Simulation summary

Q: What does DFT (r2SCAN) give for Sr3B6O11(OH)2 in P-1?
A: The enthalpy of formation is -2.71 eV per atom.

Q: What does DFT (r2SCAN) give for MgAg6Al6 in P6/mmm?
A: The enthalpy of formation is -0.02 eV per atom.

Q: What does DFT (r2SCAN) give for TiPd14Ag in P4/mmm?
A: The enthalpy of formation is -0.19 eV per atom.

Task: estimate the DFT (r2SCAN) result for Sr2Ag7Ga in P-4m2.
Answer: enthalpy of formation -0.16 eV per atom

Q: What does DFT (r2SCAN) give for NaTlN in C2/m?
A: The enthalpy of formation is -0.09 eV per atom.

Q: What does DFT (r2SCAN) give for AgH2As3O9 in P-1?
A: The enthalpy of formation is -1.11 eV per atom.

Q: What does DFT (r2SCAN) give for Ba2Ni in P42/mnm?
A: The enthalpy of formation is 0.09 eV per atom.

Task: estimate the r2SCAN+rVV10 result for C11H12Cl2N2S2 in Fdd2.
Answer: enthalpy of formation -0.13 eV per atom